Relaxed structures from a DFT study of an adatom of Te on free-standing monolayer 2H-WSe2

They can include metastable forms and reference structures, such as a clean host or a free molecule. Learned potentials proposed many of the starting structures, and made any amorphous part.

A slab (Se72TeW36, charge -1, net moment 1 μB), relaxed in HSE06:
109
Lattice="19.7233 0 0 -9.8616 17.0809 0 0 0 19" pbc="T T F"
Se -0.002 1.891 6.484
Se 3.281 1.897 6.479
Se 6.572 1.898 6.479
Se 9.86 1.898 6.48
Se 13.149 1.898 6.479
Se 16.437 1.898 6.477
Se -1.643 4.741 6.485
Se 1.64 4.742 6.484
Se 4.927 4.746 6.481
Se 8.216 4.746 6.48
Se 11.505 4.746 6.48
Se 14.793 4.746 6.481
Se -3.287 7.592 6.485
Se -0.001 7.592 6.486
Se 3.285 7.593 6.484
Se 6.571 7.594 6.48
Se 9.86 7.594 6.479
Se 13.149 7.594 6.482
Se -4.933 10.441 6.484
Se -1.645 10.439 6.486
Se 1.643 10.439 6.485
Se 4.931 10.443 6.484
Se 8.216 10.444 6.479
Se 11.505 10.442 6.478
Se -6.584 13.291 6.488
Se -3.291 13.285 6.484
Se -0.001 13.285 6.484
Se 3.29 13.286 6.485
Se 6.58 13.291 6.483
Se 9.862 13.294 6.477
Se -8.226 16.127 6.477
Se -4.934 16.13 6.478
Se -1.645 16.131 6.481
Se 1.643 16.13 6.48
Se 4.931 16.131 6.476
Se 8.226 16.128 6.479
W 6.572 0 8.139
W 9.861 0 8.141
W 13.148 0 8.138
W 1.64 2.843 8.143
W 4.928 2.847 8.139
W 8.216 2.847 8.14
W 11.504 2.847 8.14
W 14.792 2.847 8.139
W 18.078 2.841 8.144
W -3.288 5.693 8.144
W -0.001 5.693 8.146
W 3.284 5.693 8.143
W 6.572 5.695 8.141
W 9.86 5.695 8.14
W 13.149 5.694 8.141
W -4.932 8.542 8.144
W -1.645 8.541 8.146
W 1.642 8.541 8.146
W 4.93 8.543 8.143
W 8.216 8.543 8.139
W 11.504 8.543 8.14
W -3.289 11.388 8.146
W -0.001 11.388 8.146
W 3.287 11.388 8.145
W 6.576 11.392 8.143
W 9.863 11.396 8.133
W 13.145 11.388 8.144
W -4.934 14.237 8.143
W -1.646 14.234 8.143
W 1.644 14.235 8.143
W 4.935 14.239 8.143
W -6.581 17.075 8.133
W 6.577 17.079 8.128
W 8.228 14.236 8.151
W 11.492 14.242 8.152
W -9.858 17.071 8.151
Se -0.002 1.889 9.811
Se 3.284 1.891 9.8
Se 6.571 1.898 9.8
Se 9.86 1.899 9.801
Se 13.149 1.897 9.799
Se 16.435 1.889 9.802
Se -1.645 4.739 9.805
Se 1.642 4.74 9.805
Se 4.929 4.743 9.802
Se 8.217 4.745 9.8
Se 11.504 4.745 9.801
Se 14.792 4.742 9.803
Se -3.289 7.591 9.806
Se -0.001 7.591 9.808
Se 3.287 7.591 9.805
Se 6.575 7.594 9.802
Se 9.86 7.594 9.8
Se 13.146 7.593 9.802
Se -4.935 10.441 9.805
Se -1.645 10.439 9.807
Se 1.644 10.44 9.807
Se 4.934 10.442 9.805
Se 8.223 10.445 9.8
Se 11.498 10.444 9.802
Se -6.581 13.289 9.806
Se -3.291 13.288 9.805
Se 0 13.287 9.805
Se 3.292 13.289 9.804
Se 6.58 13.291 9.811
Se 9.855 13.294 9.828
Se -8.229 16.133 9.828
Se -4.939 16.135 9.802
Se -1.647 16.134 9.802
Se 1.645 16.134 9.803
Se 4.937 16.137 9.802
Se 8.236 16.122 9.836
Te 9.198 15.574 12.524

A slab (Se72TeW36, charge -2), relaxed in r2SCAN+rVV10:
109
Lattice="19.7951 0 0 -9.8975 17.143 0 0 0 19" pbc="T T F"
Se -0.013 1.896 6.507
Se 3.292 1.905 6.523
Se 6.597 1.901 6.526
Se 9.899 1.901 6.526
Se 13.204 1.904 6.522
Se 16.51 1.896 6.509
Se -1.649 4.745 6.53
Se 1.646 4.755 6.522
Se 4.948 4.761 6.524
Se 8.248 4.76 6.526
Se 11.549 4.761 6.524
Se 14.85 4.756 6.521
Se -3.295 7.613 6.529
Se -0.003 7.613 6.529
Se 3.296 7.62 6.525
Se 6.597 7.62 6.526
Se 9.899 7.62 6.526
Se 13.2 7.62 6.525
Se -4.948 10.477 6.53
Se -1.65 10.477 6.531
Se 1.649 10.477 6.53
Se 4.947 10.479 6.525
Se 8.248 10.478 6.524
Se 11.549 10.479 6.525
Se -6.602 13.34 6.53
Se -3.299 13.334 6.531
Se 0 13.334 6.531
Se 3.303 13.34 6.53
Se 6.603 13.34 6.522
Se 9.893 13.34 6.523
Se -8.263 16.199 6.531
Se -4.956 16.191 6.53
Se -1.65 16.189 6.531
Se 1.657 16.19 6.53
Se 4.964 16.199 6.53
Se 8.248 16.206 6.505
W 3.291 0.006 8.191
W 6.595 -0.001 8.192
W 9.901 -0.001 8.192
W 13.205 0.006 8.191
W 16.527 0.014 8.199
W 19.765 0.015 8.199
W 1.628 2.845 8.174
W 14.867 2.846 8.174
W 18.147 2.824 8.199
W 4.947 2.857 8.186
W 8.248 2.854 8.19
W 11.549 2.856 8.186
W 0.002 5.705 8.189
W 3.298 5.713 8.185
W 6.598 5.714 8.189
W 9.899 5.714 8.189
W 13.199 5.713 8.185
W 16.495 5.704 8.19
W -4.946 8.57 8.191
W -1.649 8.571 8.193
W 1.647 8.57 8.191
W 4.947 8.573 8.19
W 8.248 8.573 8.189
W 11.55 8.573 8.19
W -6.599 11.432 8.192
W -3.298 11.429 8.195
W -0.001 11.429 8.195
W 3.3 11.432 8.192
W 6.599 11.43 8.186
W 9.898 11.43 8.186
W -4.949 14.286 8.194
W -1.649 14.285 8.196
W 1.65 14.286 8.194
W 4.959 14.29 8.19
W 8.248 14.314 8.174
W 11.537 14.29 8.191
Se -0.035 1.883 9.919
Se 3.282 1.91 9.852
Se 6.593 1.905 9.854
Se 9.903 1.905 9.854
Se 13.213 1.909 9.852
Se 16.53 1.885 9.916
Se -1.649 4.742 9.858
Se 1.645 4.746 9.852
Se 14.851 4.746 9.852
Se 4.945 4.76 9.85
Se 8.248 4.762 9.853
Se 11.551 4.76 9.85
Se -3.297 7.609 9.855
Se -0.001 7.609 9.855
Se 3.297 7.614 9.854
Se 6.598 7.619 9.853
Se 9.898 7.619 9.853
Se 13.199 7.614 9.854
Se -4.951 10.475 9.856
Se -1.649 10.475 9.86
Se 1.652 10.475 9.856
Se 4.952 10.481 9.854
Se 8.248 10.481 9.85
Se 11.544 10.481 9.854
Se -6.607 13.34 9.856
Se -3.3 13.334 9.861
Se 0.002 13.334 9.86
Se 3.308 13.34 9.855
Se 6.611 13.346 9.852
Se 9.885 13.346 9.852
Se -8.266 16.201 9.859
Se -4.959 16.195 9.856
Se -1.649 16.193 9.857
Se 1.66 16.194 9.856
Se 4.967 16.2 9.859
Se 8.249 16.233 9.923
Te 18.165 0.926 12.495

A slab (Se72TeW36, charge -2), relaxed in r2SCAN+rVV10:
109
Lattice="19.7951 0 0 -9.8975 17.143 0 0 0 19" pbc="T T F"
Se 8.248 16.185 6.373
Se -0.002 1.871 6.508
Se 3.3 1.899 6.49
Se 6.597 1.897 6.493
Se 9.898 1.897 6.493
Se 13.196 1.9 6.489
Se 16.497 1.871 6.509
Se -1.65 4.739 6.496
Se 1.644 4.752 6.492
Se 4.946 4.756 6.493
Se 8.248 4.756 6.493
Se 11.549 4.757 6.493
Se 14.852 4.752 6.492
Se -3.298 7.61 6.496
Se -0.001 7.61 6.496
Se 3.298 7.614 6.494
Se 6.597 7.615 6.493
Se 9.899 7.615 6.493
Se 13.198 7.614 6.494
Se -4.951 10.473 6.496
Se -1.65 10.471 6.495
Se 1.652 10.473 6.496
Se 4.949 10.478 6.492
Se 8.248 10.47 6.49
Se 11.546 10.478 6.492
Se -6.613 13.336 6.496
Se -3.303 13.328 6.496
Se 0.003 13.328 6.496
Se 3.314 13.336 6.495
Se 6.622 13.343 6.508
Se 9.874 13.343 6.509
Se -8.273 16.197 6.509
Se -4.955 16.182 6.492
Se -1.65 16.183 6.494
Se 1.656 16.182 6.491
Se 4.974 16.198 6.509
W 3.307 0.006 8.158
W 13.189 0.007 8.157
W 18.145 2.839 8.162
W 1.664 2.852 8.158
W 4.947 2.851 8.156
W 8.248 2.85 8.156
W 11.548 2.851 8.155
W 14.832 2.852 8.157
W -0.005 5.703 8.159
W 3.293 5.707 8.157
W 6.597 5.709 8.156
W 9.898 5.709 8.156
W 13.202 5.707 8.157
W 16.5 5.703 8.159
W -1.65 8.566 8.159
W 1.649 8.566 8.158
W 4.947 8.571 8.157
W 8.248 8.567 8.155
W 11.549 8.571 8.157
W 14.847 8.566 8.158
W -3.299 11.423 8.159
W 0 11.423 8.159
W 3.302 11.43 8.159
W 6.605 11.41 8.157
W 9.891 11.41 8.157
W 13.194 11.43 8.159
W -4.956 14.279 8.159
W -1.65 14.279 8.158
W 1.657 14.279 8.159
W 4.96 14.286 8.162
W 11.536 14.286 8.163
W 8.248 14.395 8.161
W -3.303 17.133 8.157
W 0.004 17.133 8.157
W 6.698 17.08 8.161
W 9.798 17.08 8.161
Se 0 1.875 9.825
Se 3.3 1.9 9.825
Se 6.597 1.898 9.82
Se 9.899 1.898 9.82
Se 13.195 1.9 9.825
Se 16.496 1.875 9.825
Se -1.65 4.74 9.826
Se 1.645 4.751 9.825
Se 4.948 4.756 9.82
Se 8.248 4.756 9.819
Se 11.548 4.756 9.82
Se 14.851 4.751 9.825
Se -3.298 7.61 9.822
Se -0.001 7.61 9.822
Se 3.299 7.613 9.82
Se 6.598 7.615 9.82
Se 9.897 7.615 9.82
Se 13.197 7.613 9.82
Se -4.951 10.473 9.822
Se -1.65 10.471 9.823
Se 1.652 10.473 9.822
Se 4.951 10.477 9.825
Se 8.248 10.469 9.825
Se 11.544 10.477 9.825
Se -6.612 13.336 9.826
Se -3.302 13.329 9.822
Se 0.003 13.329 9.822
Se 3.313 13.336 9.826
Se 6.62 13.34 9.825
Se 9.876 13.34 9.825
Se -8.269 16.198 9.825
Se -4.956 16.184 9.825
Se -1.65 16.185 9.82
Se 1.657 16.184 9.825
Se 4.97 16.197 9.825
Se 8.251 16.184 9.962
Te 8.295 16.172 12.627

A slab (Se72TeW36, net moment 2 μB), relaxed in HSE06:
109
Lattice="19.7233 0 0 -9.8616 17.0809 0 0 0 19" pbc="T T F"
Se -0.006 1.892 6.34
Se 3.281 1.893 6.341
Se 6.569 1.893 6.34
Se 9.856 1.893 6.339
Se 13.144 1.893 6.34
Se 16.431 1.893 6.34
Se -1.649 4.74 6.339
Se 1.638 4.74 6.339
Se 4.925 4.74 6.338
Se 8.212 4.74 6.338
Se 11.5 4.74 6.338
Se 14.787 4.74 6.338
Se -3.292 7.588 6.339
Se -0.006 7.588 6.339
Se 3.281 7.587 6.339
Se 6.568 7.587 6.338
Se 9.856 7.587 6.337
Se 13.144 7.587 6.338
Se -4.936 10.435 6.34
Se -1.649 10.435 6.34
Se 1.638 10.435 6.34
Se 4.925 10.435 6.339
Se 8.212 10.434 6.338
Se 11.501 10.434 6.338
Se -6.581 13.282 6.342
Se -3.294 13.282 6.341
Se -0.006 13.281 6.34
Se 3.283 13.282 6.341
Se 6.57 13.282 6.342
Se 9.856 13.281 6.339
Se -8.224 16.128 6.346
Se -4.937 16.128 6.342
Se -1.649 16.128 6.34
Se 1.638 16.128 6.34
Se 4.926 16.128 6.341
Se 8.213 16.128 6.346
W 19.718 -0.001 8.007
W 1.637 2.842 8.002
W 4.925 2.844 8.001
W 8.213 2.843 8
W 11.5 2.843 8
W 14.787 2.844 8.001
W 18.075 2.842 8.002
W -0.006 5.69 8
W 3.282 5.689 8
W 6.569 5.69 7.999
W 9.856 5.689 7.999
W 13.143 5.689 7.999
W 16.43 5.69 8
W -1.649 8.536 8
W 1.638 8.536 8
W 4.925 8.536 8
W 8.212 8.536 7.999
W 11.5 8.536 7.999
W 14.787 8.536 8
W -3.293 11.383 8.002
W -0.006 11.383 8.001
W 3.282 11.383 8.001
W 6.569 11.383 8.002
W 9.856 11.382 7.999
W 13.143 11.383 8.002
W -4.937 14.231 8.004
W -1.649 14.23 8.002
W 1.638 14.23 8.002
W 4.926 14.231 8.003
W 8.216 14.226 8.005
W 11.496 14.226 8.005
W -6.577 17.079 8.004
W -3.292 17.077 8.002
W -0.006 17.077 8.001
W 3.281 17.077 8.002
W 6.566 17.079 8.004
Se -0.006 1.897 9.667
Se 3.283 1.897 9.664
Se 6.569 1.895 9.663
Se 9.856 1.895 9.662
Se 13.143 1.895 9.662
Se 16.429 1.897 9.664
Se -1.649 4.741 9.662
Se 1.638 4.741 9.662
Se 4.926 4.742 9.662
Se 8.213 4.741 9.661
Se 11.499 4.741 9.661
Se 14.786 4.742 9.662
Se -3.293 7.587 9.662
Se -0.006 7.587 9.662
Se 3.282 7.587 9.662
Se 6.569 7.587 9.661
Se 9.856 7.587 9.66
Se 13.143 7.587 9.661
Se -4.936 10.433 9.663
Se -1.649 10.434 9.662
Se 1.638 10.434 9.663
Se 4.925 10.433 9.663
Se 8.213 10.432 9.662
Se 11.499 10.432 9.662
Se -6.58 13.279 9.665
Se -3.293 13.281 9.664
Se -0.006 13.281 9.663
Se 3.281 13.281 9.664
Se 6.568 13.279 9.665
Se 9.856 13.274 9.667
Se -8.225 16.126 9.664
Se -4.934 16.128 9.665
Se -1.648 16.128 9.663
Se 1.637 16.128 9.663
Se 4.923 16.128 9.665
Se 8.213 16.126 9.663
Te 9.852 15.989 12.663

A slab (Se72TeW36, charge -1, net moment 1 μB), relaxed in HSE06:
109
Lattice="19.7233 0 0 -9.8616 17.0809 0 0 0 19" pbc="T T F"
Se -0.004 1.888 6.417
Se 3.281 1.898 6.403
Se 6.57 1.898 6.403
Se 9.859 1.898 6.404
Se 13.148 1.898 6.406
Se 16.437 1.897 6.407
Se -1.645 4.743 6.411
Se 1.638 4.743 6.409
Se 4.925 4.747 6.404
Se 8.214 4.747 6.403
Se 11.504 4.747 6.404
Se 14.792 4.747 6.407
Se -3.29 7.595 6.411
Se -0.004 7.594 6.411
Se 3.282 7.594 6.408
Se 6.57 7.595 6.404
Se 9.859 7.595 6.403
Se 13.148 7.596 6.406
Se -4.938 10.447 6.414
Se -1.649 10.442 6.412
Se 1.64 10.441 6.411
Se 4.929 10.444 6.409
Se 8.215 10.444 6.403
Se 11.505 10.445 6.406
Se -6.591 13.295 6.422
Se -3.298 13.287 6.414
Se -0.005 13.286 6.411
Se 3.288 13.287 6.411
Se 6.581 13.293 6.417
Se 9.861 13.301 6.412
Se -8.232 16.125 6.411
Se -4.937 16.129 6.406
Se -1.648 16.131 6.406
Se 1.642 16.132 6.407
Se 4.932 16.132 6.407
Se 8.225 16.128 6.414
W 3.277 -0.001 8.057
W 6.571 0.001 8.064
W 9.858 0.001 8.066
W 13.147 0.001 8.066
W 16.439 -0.002 8.064
W 1.642 2.846 8.07
W 4.926 2.848 8.063
W 8.215 2.849 8.063
W 11.503 2.848 8.065
W 14.791 2.848 8.066
W 18.076 2.846 8.072
W -3.289 5.696 8.07
W -0.003 5.695 8.071
W 3.283 5.695 8.067
W 6.57 5.696 8.064
W 9.858 5.696 8.063
W 13.147 5.696 8.066
W -4.935 8.544 8.071
W -1.647 8.543 8.072
W 1.64 8.543 8.07
W 4.927 8.544 8.067
W 8.215 8.544 8.063
W 11.502 8.543 8.064
W -3.292 11.39 8.075
W -0.004 11.389 8.072
W 3.284 11.389 8.071
W 6.575 11.389 8.069
W 9.858 11.396 8.057
W 13.14 11.393 8.075
W -4.94 14.239 8.075
W -1.649 14.236 8.07
W 1.641 14.235 8.07
W 4.93 14.238 8.072
W 8.226 14.241 8.087
W 11.489 14.244 8.097
W 9.861 17.07 8.087
Se -0.001 1.898 9.737
Se 3.284 1.892 9.727
Se 6.57 1.9 9.724
Se 9.858 1.9 9.725
Se 13.146 1.899 9.726
Se 16.433 1.893 9.73
Se -1.647 4.744 9.732
Se 1.642 4.743 9.73
Se 4.928 4.744 9.726
Se 8.215 4.747 9.724
Se 11.501 4.747 9.725
Se 14.789 4.745 9.728
Se -3.292 7.593 9.731
Se -0.003 7.593 9.732
Se 3.286 7.593 9.729
Se 6.573 7.595 9.726
Se 9.858 7.595 9.724
Se 13.143 7.595 9.729
Se -4.939 10.443 9.734
Se -1.647 10.441 9.734
Se 1.641 10.44 9.732
Se 4.931 10.441 9.73
Se 8.221 10.444 9.727
Se 11.493 10.443 9.729
Se -6.584 13.291 9.75
Se -3.295 13.29 9.734
Se -0.004 13.289 9.731
Se 3.286 13.288 9.731
Se 6.574 13.287 9.737
Se -4.941 16.141 9.729
Se -1.649 16.136 9.728
Se 1.642 16.135 9.728
Se 4.934 16.137 9.73
Se 9.859 13.293 9.769
Se -8.226 16.13 9.769
Se 8.221 16.13 9.76
Te 10.241 14.949 12.597

A slab (Se72TeW36, charge -1, net moment 1 μB), relaxed in HSE06:
109
Lattice="19.7233 0 0 -9.8616 17.0809 0 0 0 19" pbc="T T F"
Se -0.007 1.902 6.481
Se 3.278 1.895 6.489
Se 6.561 1.901 6.484
Se 9.851 1.902 6.483
Se 13.14 1.902 6.483
Se 16.429 1.902 6.483
Se 1.637 4.745 6.489
Se 4.919 4.747 6.488
Se -1.65 4.751 6.483
Se 8.207 4.75 6.484
Se 11.495 4.751 6.483
Se 14.785 4.751 6.483
Se -3.294 7.598 6.485
Se -0.007 7.597 6.487
Se 3.278 7.596 6.488
Se 6.565 7.597 6.488
Se 9.851 7.599 6.484
Se 13.14 7.599 6.483
Se -4.938 10.447 6.482
Se -1.653 10.446 6.488
Se 1.635 10.444 6.489
Se 4.923 10.444 6.489
Se 8.211 10.448 6.488
Se 11.496 10.449 6.484
Se -6.582 13.299 6.483
Se -3.305 13.296 6.493
Se -0.012 13.29 6.488
Se 3.279 13.289 6.487
Se 6.571 13.291 6.489
Se 9.86 13.295 6.489
Se -8.218 16.132 6.485
Se -4.947 16.132 6.483
Se -1.655 16.135 6.483
Se 1.634 16.135 6.485
Se 4.923 16.135 6.484
Se 8.212 16.136 6.481
W 6.56 -0.001 8.139
W 9.851 0.004 8.144
W 13.141 0.004 8.144
W 16.428 0.004 8.142
W 19.719 0.003 8.133
W 1.634 2.845 8.148
W 4.919 2.848 8.148
W 8.208 2.851 8.143
W 11.496 2.852 8.143
W 14.784 2.852 8.143
W 18.072 2.852 8.142
W -0.008 5.698 8.147
W 3.278 5.698 8.149
W 6.564 5.698 8.147
W 9.851 5.7 8.144
W 13.14 5.7 8.143
W 16.429 5.699 8.144
W -1.652 8.547 8.147
W 1.635 8.545 8.149
W 4.922 8.546 8.149
W 8.209 8.548 8.147
W 11.496 8.548 8.143
W 14.784 8.548 8.143
W -6.581 11.4 8.138
W -3.299 11.393 8.148
W -0.009 11.393 8.149
W 3.279 11.392 8.149
W 6.566 11.393 8.149
W 9.855 11.397 8.148
W -1.654 14.242 8.148
W 1.634 14.238 8.147
W 4.923 14.239 8.147
W 8.215 14.243 8.148
W -8.216 14.241 8.157
W -4.952 14.247 8.158
W -6.579 17.076 8.157
Se -0.009 1.894 9.807
Se 3.277 1.895 9.816
Se 6.564 1.896 9.805
Se 9.851 1.903 9.803
Se 13.14 1.903 9.804
Se 16.429 1.902 9.802
Se -1.652 4.747 9.806
Se 1.635 4.744 9.808
Se 4.921 4.745 9.809
Se 8.209 4.748 9.805
Se 14.784 4.75 9.804
Se 11.496 4.75 9.804
Se -3.298 7.598 9.805
Se -0.009 7.595 9.808
Se 3.278 7.595 9.81
Se 6.567 7.596 9.808
Se 9.855 7.598 9.805
Se 13.14 7.599 9.803
Se -4.945 10.448 9.806
Se -1.655 10.445 9.809
Se 1.635 10.444 9.81
Se 4.923 10.444 9.81
Se 8.213 10.446 9.809
Se 11.502 10.449 9.805
Se -6.589 13.298 9.834
Se -3.301 13.293 9.811
Se -0.011 13.292 9.809
Se 3.279 13.292 9.809
Se 6.571 13.294 9.808
Se 9.86 13.296 9.816
Se -8.208 16.126 9.842
Se -4.95 16.138 9.835
Se -1.659 16.14 9.807
Se 1.633 16.138 9.806
Se 4.925 16.138 9.806
Se 8.217 16.142 9.807
Te -7.254 15.559 12.519

A slab (Se72TeW36, charge -2), relaxed in HSE06:
109
Lattice="19.7233 0 0 -9.8616 17.0809 0 0 0 19" pbc="T T F"
Se -0.005 1.881 6.534
Se 3.276 1.893 6.522
Se 6.566 1.899 6.519
Se 9.855 1.899 6.519
Se 13.146 1.9 6.518
Se 16.436 1.893 6.52
Se -1.645 4.74 6.526
Se 1.634 4.739 6.527
Se 4.921 4.747 6.521
Se 8.211 4.749 6.519
Se 11.501 4.749 6.519
Se 14.791 4.748 6.52
Se -3.292 7.596 6.525
Se -0.005 7.594 6.526
Se 3.281 7.595 6.526
Se 6.567 7.598 6.521
Se 9.856 7.598 6.519
Se 13.145 7.599 6.521
Se -4.942 10.45 6.527
Se -1.65 10.442 6.527
Se 1.639 10.442 6.526
Se 4.931 10.449 6.527
Se 8.217 10.45 6.522
Se 11.495 10.45 6.522
Se -6.598 13.299 6.535
Se -3.303 13.289 6.527
Se -0.006 13.287 6.525
Se 3.291 13.289 6.526
Se 6.587 13.298 6.534
Se 9.857 13.308 6.516
Se -8.24 16.125 6.516
Se -4.947 16.135 6.522
Se -1.652 16.132 6.52
Se 1.64 16.132 6.52
Se 4.935 16.134 6.52
Se 8.23 16.125 6.515
W 6.567 0.003 8.179
W 9.856 0.001 8.179
W 13.145 0.003 8.177
W 1.64 2.84 8.187
W 4.924 2.848 8.179
W 8.211 2.85 8.178
W 11.5 2.85 8.177
W 14.788 2.849 8.177
W 18.073 2.841 8.186
W -0.005 5.696 8.186
W 3.279 5.695 8.184
W 6.567 5.698 8.18
W 9.856 5.698 8.178
W 13.145 5.699 8.179
W 16.433 5.695 8.183
W -1.649 8.544 8.186
W 1.638 8.544 8.186
W 4.926 8.547 8.184
W 8.213 8.546 8.179
W 11.499 8.546 8.179
W 14.786 8.547 8.184
W -3.294 11.391 8.187
W -0.005 11.39 8.186
W 3.283 11.391 8.186
W 6.578 11.394 8.187
W 9.856 11.415 8.172
W 13.134 11.394 8.187
W -4.944 14.244 8.187
W -1.652 14.236 8.183
W 1.641 14.236 8.183
W 4.933 14.243 8.186
W 8.241 14.253 8.205
W 11.472 14.253 8.205
W -6.601 17.072 8.172
W 6.59 17.072 8.17
W 9.857 17.052 8.205
Se 3.279 1.885 9.844
Se 6.566 1.9 9.838
Se 9.856 1.901 9.838
Se 13.146 1.9 9.836
Se 16.433 1.884 9.842
Se -1.648 4.739 9.844
Se 1.637 4.739 9.845
Se 4.924 4.744 9.842
Se 8.213 4.748 9.839
Se 11.5 4.748 9.838
Se 14.788 4.744 9.84
Se -3.295 7.594 9.844
Se -0.005 7.594 9.848
Se 3.284 7.594 9.844
Se 6.572 7.598 9.842
Se 9.856 7.598 9.838
Se 13.14 7.598 9.841
Se -4.944 10.447 9.845
Se -1.65 10.442 9.848
Se 1.639 10.442 9.848
Se 4.933 10.447 9.845
Se 8.225 10.452 9.844
Se 11.487 10.452 9.844
Se -3.301 13.292 9.845
Se -0.005 13.291 9.843
Se 3.289 13.292 9.844
Se -4.952 16.141 9.844
Se -1.654 16.136 9.841
Se 1.643 16.136 9.84
Se 4.941 16.141 9.842
Se -0.006 1.885 9.853
Se -6.594 13.296 9.854
Se 6.583 13.297 9.853
Se 9.856 13.333 9.925
Se -8.262 16.113 9.925
Se 8.251 16.113 9.922
Te 9.853 15.188 12.485

A slab (Se72TeW36, charge -2), relaxed in HSE06:
109
Lattice="19.7233 0 0 -9.8616 17.0809 0 0 0 19" pbc="T T F"
Se -0.017 1.887 6.52
Se 3.277 1.898 6.525
Se 6.572 1.895 6.523
Se 9.864 1.895 6.523
Se 13.159 1.898 6.524
Se 16.453 1.887 6.521
Se -1.643 4.724 6.538
Se 1.639 4.736 6.524
Se 4.928 4.743 6.522
Se 8.218 4.743 6.522
Se 11.508 4.743 6.522
Se 14.798 4.737 6.524
Se -3.283 7.583 6.529
Se -0.004 7.583 6.529
Se 3.284 7.591 6.523
Se 6.573 7.592 6.522
Se 9.863 7.592 6.522
Se 13.153 7.591 6.523
Se -4.93 10.439 6.527
Se -1.644 10.437 6.528
Se 1.643 10.439 6.527
Se 4.93 10.442 6.523
Se 8.218 10.441 6.522
Se 11.507 10.442 6.523
Se -6.58 13.293 6.529
Se -3.288 13.286 6.528
Se 0.001 13.286 6.528
Se 3.293 13.293 6.529
Se 6.58 13.294 6.524
Se 9.856 13.294 6.525
Se -8.236 16.142 6.538
Se -4.941 16.133 6.53
Se -1.644 16.131 6.528
Se 1.653 16.133 6.529
Se 4.949 16.142 6.538
Se 8.218 16.152 6.518
W 3.28 0.007 8.19
W 6.571 -0.001 8.186
W 9.865 -0.001 8.186
W 13.156 0.007 8.189
W 16.466 0.014 8.209
W 19.694 0.015 8.209
W 1.623 2.835 8.175
W 4.929 2.846 8.181
W 8.218 2.844 8.183
W 11.507 2.846 8.181
W 14.812 2.836 8.175
W 18.08 2.815 8.209
W 0.002 5.685 8.189
W 3.286 5.692 8.181
W 6.574 5.693 8.181
W 9.863 5.693 8.181
W 13.15 5.692 8.181
W 16.434 5.685 8.189
W -4.928 8.539 8.186
W -1.643 8.54 8.188
W 1.641 8.539 8.186
W 4.929 8.542 8.183
W 8.218 8.541 8.181
W 11.507 8.542 8.183
W -6.575 11.391 8.186
W -3.287 11.388 8.188
W 0 11.388 8.188
W 3.288 11.39 8.186
W 6.575 11.389 8.181
W 9.861 11.389 8.181
W -4.932 14.235 8.189
W -1.644 14.234 8.188
W 1.644 14.235 8.189
W 4.94 14.237 8.189
W 11.496 14.237 8.19
W 8.218 14.26 8.174
Se 3.272 1.904 9.847
Se 6.57 1.899 9.844
Se 9.866 1.899 9.844
Se 13.164 1.904 9.847
Se 1.641 4.73 9.847
Se 4.929 4.744 9.841
Se 8.218 4.745 9.842
Se 11.508 4.743 9.841
Se 14.795 4.73 9.847
Se -3.286 7.584 9.847
Se -0.001 7.584 9.847
Se 3.286 7.588 9.844
Se 6.575 7.592 9.842
Se 9.862 7.592 9.842
Se 13.15 7.588 9.844
Se -4.933 10.438 9.846
Se -1.644 10.438 9.849
Se 1.645 10.438 9.846
Se 4.934 10.442 9.844
Se 8.218 10.441 9.841
Se 11.502 10.442 9.844
Se -6.581 13.29 9.848
Se -3.288 13.286 9.849
Se 0.001 13.286 9.849
Se 3.294 13.29 9.847
Se 6.587 13.295 9.846
Se 9.849 13.296 9.847
Se -4.938 16.135 9.848
Se -1.644 16.134 9.846
Se 1.651 16.135 9.847
Se -0.038 1.876 9.928
Se 16.473 1.876 9.926
Se -1.643 4.73 9.856
Se -8.232 16.139 9.857
Se 4.944 16.139 9.857
Se 8.218 16.179 9.933
Te 18.085 0.926 12.482
